Calculated properties

amorphous SiO2 surface bearing 4.1 OH groups per nm², reaction [C4H12NSi]* + Ru(C6H6)(chd) → [C4H12NSi]Ru(C6H6)* + chd (Ru(C6H6)(chd) = (benzene)(1,3-cyclohexadiene)ruthenium) at a full inhibitor layer of bis(dimethylamino)dimethylsilane (bound by SiMe2(NMe2)2 + H* → SiC4H12N* + C2H7N; 2.1 per nm²), less one molecule per cell,, 1.45 nm² surface unit cell, gas-phase pressure of 10 Pa
functional: transition-state theory on ωB97M-V//r2SCAN+rVV10
remark: not checked against measurements; a spectator ligand has slipped on or left its metal; an unconfirmed saddle; one patch of a glass that a learned potential made; the reference layer relaxed to a lower form; the slab has a lower form; with estimated vibrations
log10 of the site-normalized net reaction rate in s⁻¹ at 150 °C, with competing channels neglected: -25.6
log10 of the site-normalized net reaction rate in s⁻¹ at 250 °C, with competing channels neglected: -21.0
log10 of the site-normalized net reaction rate in s⁻¹ at 350 °C, with competing channels neglected: -17.8

amorphous Si3N4 with 4.3 NH2 and 4.3 NH per nm², reaction MoO2Br2 → MoO2Br2* (in which the surface's Si-N bond parts) at a full inhibitor layer of acetic acid (bound by AcOH + NH2* → C2H3O2* + NH3; 4.3 per nm²), 1.16 nm² cell, gas at 10 Pa
functional: transition-state theory on optB88-vdW//r2SCAN+rVV10
remark: not checked against measurements; its edge-sharing tetrahedra may be unusually reactive; one patch of a glass that a learned potential made; the product can fall back, so it assumes a further step that takes 1 s; the slab has a lower form; with estimated vibrations
log10 of the site-normalized net reaction rate in s⁻¹ at 250 °C, with competing channels neglected: -3.2
log10 of the site-normalized net reaction rate in s⁻¹ at 400 °C, with competing channels neglected: -5.4
log10 of the site-normalized net reaction rate in s⁻¹ at 550 °C, with competing channels neglected: -6.9

bare (0001) face of ruthenium, reaction HfCp2Cl2 → C10H9Cl2Hf* + H* (by C-H scission; HfCp2Cl2 = dichlorobis(cyclopentadienyl)hafnium) at a full inhibitor layer of acetic acid (bound by AcOH → C2H3O2* + ½ H2; 7.6 per nm²), 1.57 nm² surface unit cell, gas-phase pressure of 10 Pa
functional: transition-state theory on optB88-vdW//r2SCAN+rVV10
remark: not checked against measurements; a surface atom is drawn up, over an unknown barrier; from a constrained structure, not a true saddle; the final products' energy is unknown; with estimated vibrations
log10 of the site-normalized net reaction rate in s⁻¹ at 150 °C, with competing channels neglected: -62.4
log10 of the site-normalized net reaction rate in s⁻¹ at 250 °C, with competing channels neglected: -50.8
log10 of the site-normalized net reaction rate in s⁻¹ at 350 °C, with competing channels neglected: -42.9

bare TiN(100), reaction Ru(EtCp)2 → C14H17Ru* + H* (by C-H scission, on the surface's metal atoms; Ru(EtCp)2 = bis(ethylcyclopentadienyl)ruthenium) at a full inhibitor layer of bis(dimethylamino)dimethylsilane (bound by SiMe2(NMe2)2 → SiC4H12N* + C2H6N*; 1.1 per nm²), 1.78 nm² cell, gas at 10 Pa
functional: transition-state theory on r2SCAN+rVV10
remark: not checked against measurements; assumes that the H is carried off; from a constrained structure, not a true saddle; other bonds change too; with estimated vibrations
log10 of the site-normalized net reaction rate in s⁻¹ at 150 °C, with competing channels neglected: -10.2
log10 of the site-normalized net reaction rate in s⁻¹ at 250 °C, with competing channels neglected: -8.5
log10 of the site-normalized net reaction rate in s⁻¹ at 350 °C, with competing channels neglected: -7.2